Calculated properties

We ran DFT (r2SCAN) on a (10-10)-oriented film of BiMg5 (~8 Å thick ({11-20} of the parent hexagonal lattice), outermost Mg replaced by Al) (remark: doubtful) and found that its density of states within about 0.2 eV of the Fermi level is 0.293 states/eV per atom.

We ran hybrid DFT (HSE06) on K3ScH2F4 (C2/m) and found that its calculated band gap is 5.4 eV.

We ran DFT (PBEsol) on yttrium substituting for lanthanum (site 2 of 3) in La2O3 (R-3) (1 out of 12) and found that its substitution energy is -0.5 eV.

We ran r2SCAN+rVV10 on cadmium substituting for gallium (site 1 of 2) in AlGa2In3N6 (R3) (1 out of 4) (remark: doubtful: the moment doesn't fit the electron count, so bands are partly filled on this k-mesh) and found that its net spin moment of the cell is 0.743 μB and its largest spin moment on one atom is 0.125 μB.

We ran DFT (LDA) on Hf2Nb2S7Te (Cm) and found that its density of states within about 0.4 eV of the Fermi level is 0.474 states/eV per atom.

We ran MACE-MPA-0 (machine-learned potential) on molybdenum substituting for chromium in AuCrPd2 (P4/mmm) (1 out of 8) and found that its substitution energy is 0.7 eV.

We ran Stillinger-Weber (force field) on Zn8S6TeSe (Pm) and found that its volume is 21 Å³/atom.

When Cu4NbNi8Ta3 (Fmm2) is calculated with DFT (PBEsol), the calculated band gap is 0.0 eV.

When a neutral lithium interstitial in Ba3Cr2O9Zr (P-3m1) (supercell of 30 atoms) is calculated with BEEF-vdW, the density of states within about 0.4 eV of the Fermi level is 0.329 states/eV per atom, the spin polarisation near the Fermi level is 99.97 %, the net spin moment of the cell is 9 μB and the largest spin moment on one atom is 2.200 μB.

We ran r2SCAN+D3(BJ)+SOC on fluorine substituting for carbon (next to 2 Hf and 4 Ta) in C5HfTa4 (I4/m) (1 out of 15) and found that its density of states within about 0.4 eV of the Fermi level is 0.311 states/eV per atom.

We ran PET-MAD-S 1.6 (machine-learned potential) on indium substituting for silicon in AlCo2Si2 (P-3m1) (1 out of 18) and found that its substitution energy is 1.7 eV.

We ran hybrid DFT (HSE06) on silver substituting for rhodium in AuLa2Rh3 (R-3m) (1 out of 12) and found that its density of states within about 0.4 eV of the Fermi level is 0.527 states/eV per atom.

We ran hybrid DFT (HSE06) on chlorine substituting for sulfur in CsCuS (Cmcm) (1 out of 12) and found that its lattice constant a is 5.352 Å, its lattice constant b is 15.12 Å, its lattice constant c is 5.194 Å, its mean distance from the doped site to its 2 nearest neighbours is 2.820 Å and its change in volume per atom is 0.901 %.

When the (100) surface of Rb2SiH5F (I4mm) (5.7 Å film) is calculated with PET-MAD-S 1.6+D3(BJ) (machine-learned potential), the surface energy is 0.3 J/m2.

When TiPt2Al4 (R-3m) is calculated with HSE12s, the density of states within about 0.2 eV of the Fermi level is 0.296 states/eV per atom, the spin polarisation near the Fermi level is 27.74 % and the largest spin moment on one atom is 1.201 μB.

We ran hybrid DFT (HSE06) on Pd4Te (P-421c) and found that its density of states within about 0.2 eV of the Fermi level is 0.303 states/eV per atom.

We ran TM on the (100) surface of Y3Ir (Pnma) (7.2 Å film) and found that its work function is 3.1 eV.

We ran DFT (r2SCAN) on PtSr2Zn (100) (P21/m) (t_film = 17.3 Å) and found that its work function is 3.0 eV.

We ran WC on S3SnTeW (110) (Imm2) (t_film = 10.5 Å) and found that its work function is 5.2 eV.

We ran hybrid DFT (HSE06) on AgIn2Sc3 (10-10) (P-3m1) (t_film = 12.8 Å) and found that its calculated band gap is 0.0 eV.

We ran DFT (PBEsol) on MgPbSe3Sn (11-20) (P3m1) (t_film = 8.3 Å) and found that its ionization potential is 4.8 eV.

We ran DFT (PBEsol) on HfMgNiZn (F-43m) and found that its lowest optical phonon at the zone centre (negative if imaginary) is 119.6 cm⁻¹.

When NiPt3 (110) (Pmmm) (t_film = 8.8 Å) is calculated with DFT (r2SCAN), the density of states within about 0.2 eV of the Fermi level is 0.972 states/eV per atom, the spin polarisation near the Fermi level is -30.82 % and the largest spin moment on one atom is 1.160 μB.

We ran hybrid DFT (HSE06) on the (110) surface of RhPdNiAl (F-43m) (8.4 Å film) (remark: doubtful: it includes the strain energy of another functional's geometry) and found that its surface energy is 1.2 J/m2.